Crystal  Symmetry  Functional  Remark  Energy relative to the composition-weighted average of Si₃N₄ and Zr₃N₄ in their Fd-3m forms [meV per atom]
Zr₃Si₃N₈  R-3m, No. 166  DFT (LDA)  doubtful: it includes the strain energy of another functional's geometry  290.8